Calculated properties

Task: estimate the PET-OMAD-S (machine-learned potential) result for a two-dimensional (2D) nanosheet of Pt2PdSe6 in P-31m (1-layer) (remark: doubtful: it includes the strain energy of another functional's geometry).
Answer: E_f -0.3 eV/atom

Q: What does LDA give for SrCuBi in P-6m2?
A: The calculated band gap is 0.0 eV.

Task: estimate the r2SCAN result for a (010)-oriented surface of Ba2Au6AgZn in C2/m (13.8 Å slab).
Answer: calculated band gap 0.0 eV

Task: estimate the PBEsol+D3(BJ) result for SrCa2Zn2 in Cmmm.
Answer: electronic density of states near the Fermi level (within about 0.2 eV) 0.844 states/eV per atom

Q: What does r2SCAN give for V_Fe (q = 0) (site 1 of 3) in Fe5Co6Ge in Immm (supercell of 24 atoms)?
A: The electronic density of states near the Fermi level (within about 0.4 eV) is 0.412 states/eV per atom, the electron spin polarization in an energy window around E_F is -19.72 %, the M_tot per cell is 44.31 μ_B and the maximum local spin moment is 3.052 μ_B.

Task: estimate the r2SCAN result for a (10-10)-oriented surface of Sc3RhAl3Sn2 in P-62m (6.0 Å slab).
Answer: γ_surf 1.2 J/m²

Task: estimate the SCAN+rVV10 result for In_Ir in Mo3Ir in Pm-3n (substitution level 1/8).
Answer: ΔE_sub 1.5 eV

Q: What does r2SCAN give for a (110)-oriented surface of RhCo4Ga5 in P4/mmm (6.1 Å slab) (remark: doubtful: the cell isn't fully relaxed)?
A: The electron work function is 4.8 eV.

Q: What does MACE-MPA-0 (machine-learned potential) give for PbAl2ZrO6 in P-3m1?
A: The E_f is -2.6 eV/atom.

Q: What does TM give for Mn_Fe in Zr3FeSi3 in C2/m (substitution level 1/6) (remark: doubtful: it includes the strain energy of another functional's geometry)?
A: The ΔE_sub is 0.2 eV.

Q: What does r2SCAN give for V_Zn (q = 0) in YPd2Zn4 in P42/mnm (vs. pure elements, 28 atoms/cell)?
A: The energy of formation is 1.3 eV.

Q: What does HSE06 give for Sb_Bi in Pd2AuBi in Fm-3m (substitution level 1/8)?
A: The ΔE_sub is -0.4 eV.

Task: estimate the r2SCAN result for a neutral Mo-on-Ni antisite in NiMoF6 in R-3 (32-atom cell).
Answer: M_tot per cell 0.000 μ_B

Task: estimate the r2SCAN result for Ag2GeTe3 in Cmc21 (remark: doubtful: the gap is so narrow that the bands may be inverted).
Answer: hole effective mass m_h* harmonically averaged over directions 0.265 m₀

Q: What does rVV10 give for a two-dimensional (2D) nanosheet of La2PbI2 in P-3m1 (layer count 2)?
A: The E_vac − E_VBM is 4.5 eV.

Q: What does r2SCAN+rVV10+SOC give for V_Ca (q = 0) (next to 2 Au and 5 Ga) in Ca4AuGa3 in Pmm2 (vs. pure elements, 32 atoms/cell) (remark: doubtful: it includes the strain energy of another functional's geometry)?
A: The energy of formation is 2.5 eV.